Q: What does r2SCAN+U give for PbCoF6 (R-3)?
A: The density is 5.68 g cm⁻³ and the E$_{compound}$ − E$_{competing}$ phases is 10 meV per atom.

Q: What does DFT (r2SCAN) give for EuMnO2 (P4/mmm)?
A: The density is 7.54 g cm⁻³, the E$_{compound}$ − E$_{competing}$ phases is 13 meV per atom, the cohesive energy E$_{c}$ is 5.30 eV/atom and the density of states at the Fermi energy is 1.06 per eV per atom.

Q: What does r2SCAN+rVV10 give for K$_{2}$TeSe (P3m1, No. 156)?
A: The density is 3.15 g cm⁻³, the E$_{compound}$ − E$_{competing}$ phases is 36 meV per atom and the cohesive energy E$_{c}$ is 2.80 eV/atom.

Task: estimate the r2SCAN+U result for NiAgF$_{6}$ (P$\bar{1}$, No. 2).
Answer: density 4.82 g cm⁻³ and E$_{compound}$ − E$_{competing}$ phases 33 meV per atom

Q: What does DFT (r2SCAN) give for cesium hexafluoroniobate(V) (Fm$\bar{3}$m, No. 225)?
A: The density is 2.36 g cm⁻³, the E$_{compound}$ − E$_{competing}$ phases is 35 meV per atom and the cohesive energy E$_{c}$ is 4.94 eV/atom.

Q: What does r2SCAN+U give for PtMn$_{2}$O$_{6}$ (P4$_{2}$/mnm, No. 136)?
A: The density is 7.57 g cm⁻³ and the E$_{compound}$ − E$_{competing}$ phases is 6 meV per atom.

Task: estimate the DFT (r2SCAN) result for Heusler MnRh$_{2}$Ge (Fm$\bar{3}$m, No. 225).
Answer: density 10.07 g cm⁻³, E$_{compound}$ − E$_{competing}$ phases -31 meV per atom, cohesive energy E$_{c}$ 5.08 eV/atom and density of states at the Fermi energy 0.28 per eV per atom

Q: What does DFT (r2SCAN) give for caesium tetrafluoroargentate(III) (P$\bar{6}$2m, No. 189)?
A: The density is 4.62 g cm⁻³, the E$_{compound}$ − E$_{competing}$ phases is 69 meV per atom and the cohesive energy E$_{c}$ is 3.04 eV/atom.

Q: What does DFT (r2SCAN) give for Ru$_{4}$CaSrAs$_{4}$ (Cmmm, No. 65)?
A: The density is 7.30 g cm⁻³, the E$_{compound}$ − E$_{competing}$ phases is 11 meV per atom, the cohesive energy E$_{c}$ is 4.80 eV/atom and the density of states at the Fermi energy is 0.31 per eV per atom.

Task: estimate the r2SCAN+rVV10 result for BiAgBa$_{2}$ (Fm$\bar{3}$m, No. 225).
Answer: density 6.76 g cm⁻³, E$_{compound}$ − E$_{competing}$ phases 48 meV per atom and cohesive energy E$_{c}$ 3.33 eV/atom

Task: estimate the r2SCAN+rVV10 result for AgLuOTe (P4/nmm, No. 129).
Answer: density 9.12 g cm⁻³ and cohesive energy E$_{c}$ 5.26 eV/atom

Q: What does DFT (r2SCAN) give for BiSnIn$_{4}$Ce$_{2}$ (I4/mmm, No. 139)?
A: The density is 8.20 g cm⁻³, the cohesive energy E$_{c}$ is 3.45 eV/atom and the density of states at the Fermi energy is 0.72 per eV per atom.

Task: estimate the r2SCAN+U result for MoK$_{2}$F$_{5}$ (P4/mmm, No. 123).
Answer: density 2.95 g cm⁻³ and E$_{compound}$ − E$_{competing}$ phases 65 meV per atom

Q: What does r2SCAN+U give for Ti$_{2}$CoSrO$_{6}$ (R3, No. 146)?
A: The density is 4.97 g cm⁻³ and the E$_{compound}$ − E$_{competing}$ phases is 84 meV per atom.

Measurements on MgSO4 (orthorhombic, Cmcm) find a density of 2.96 g/cm³. Measurements on MgSO4 (phase not stated) find a cohesive energy of 2708.1 kJ/mol (enthalpy of atomisation at 298 K).
Q: What does DFT (r2SCAN) give for MgSO4 (P3121)?
A: The density is 2.39 g cm⁻³, the E$_{compound}$ − E$_{competing}$ phases is 51 meV per atom and the cohesive energy E$_{c}$ is 4.74 eV/atom.

Task: estimate the DFT (r2SCAN) result for Ag$_{2}$Li$_{2}$GeS$_{4}$ (Ccce, No. 68).
Answer: density 3.40 g cm⁻³, E$_{compound}$ − E$_{competing}$ phases 36 meV per atom and cohesive energy E$_{c}$ 3.44 eV/atom